monoclinic HfO2 (space group P21/c), interstitial Mg, charge +2
functional: PBEsol
dNN(Mg–O): 1.91 Å
radial force constant of the shortest Mg–O pair: 8.9 eV/Å²
2nd shortest Mg-O interatomic distance around Mg: 1.92 Å
Mg–O stretching force constant for the 2nd nearest O atom: 8.1 eV/Å²
interatomic distance r(Mg–O) to the 3rd closest O atom: 1.99 Å
spring constant for stretching between magnesium and the 3rd closest oxygen atom: 4.8 eV/Å²